First-principles data

* CoSi2 in Fm-3m, Hf on Si's site near Si on Co's site: GGA-PBEsol (remark: not checked against measurements) formation energy relative to that of off-center Hf on Co's site -0.46 eV